Within rev-vdW-DF2, the HCl* → Cl* + H* step on Si-terminated PtSi(011) (axis convention b < a < c) carrying a preadsorbed fluorine density of 10.1 per nm² (1.58 nm² surface supercell) (remark: the layer has a lower arrangement that the search missed; the barrier may be far too high, as the path may not begin at the reactant's lowest pose; the surface itself rearranges; counts from the reactant's rearranged layer; the top may be too high, as its layer is in a higher form than the reactant's; may include a further rebuilding of the surface; the saddle is mainly another motion than the bond's breaking) is found to have a Cl-H bond length in the transition state (breaking bond) of 1.32 Å, a ν_imag of the transition state (magnitude, slab frozen) of 131 1/cm, a Bader charge on the adsorbate in the transition state (net) of 0.06 e and a ΔZPE‡ (forward) of 0.00 eV.